DFT results

SCAN run on Bi2Ru (C2/m) finished: density of states within about 0.2 eV of the Fermi level = 0.586 states/eV per atom
DFT (PBEsol) run on NbMo3C2N2 (R-3m) finished: density of states within about 0.2 eV of the Fermi level = 0.552 states/eV per atom
DFT (PBEsol) run on Cr3V5 (P4/mmm), uniaxial strain ε = +1% along [110] finished: density of states within about 0.2 eV of the Fermi level = 1.127 states/eV per atom, energy relative to the unstrained cell = 0.321 meV/atom, uniaxial stress, positive in tension = 0.719 GPa
OFR2 run on InFeLu2 (P4/mmm), at the lattice parameters of Sc2FeIn finished: density of states within about 0.2 eV of the Fermi level = 0.406 states/eV per atom, mean Fermi velocity = 4.798 10⁵ m/s